{"compound": "CaLaAl", "space_group": "P6₃/mmc, #194", "method": "r2SCAN", "electronic density of states at the Fermi level N(E_F) [per eV per atom]": 0.19}